Simulation summary

compound & symmetry & case & theory & remark & gallium-69 contact hyperfine constant [MHz] & axial hyperfine coupling constant b of ⁶⁹Ga (with A∥ = a + 2b) [MHz] \\
\hline
wurtzite gallium mononitride & - & Ir_Ga defect, charge -1, spin 3/2, about C3v symmetry, nucleus: Ga with 4 N at 1.91 to 1.95 Å, 3.25 Å from the atom with the most spin, mean of 3 alike & PBEsol on HSE06 geometries & the isotropic part lacks core polarization & 7.84 & -0.81 \\
β-gallia & C2/m, no. 12 & Hᵢ-Ca_Ga associate, charge +1, spin 1/2, on the Ga site with 6 O at a mean 2.00 Å, about C1 symmetry, nucleus: Ga with 6 O at 1.94 to 2.07 Å, 4.39 Å from the atom with the most spin & hybrid DFT (HSE06) & the isotropic part lacks core polarization & -9.81 & 0.79 \\